Computed values

Ni2AlAs (Pmn21, No. 31), (100) facet, 7.0 Å slab
functional: GGA-PBEsol
D(E) averaged from about 0.2 eV below to about 0.2 eV above E_F: 0.521 states/eV per atom